Au₄Co₃ (space group No. 139) was studied in SevenNet-l3i5 (machine-learned potential), where its incompressibility equals 180 GPa.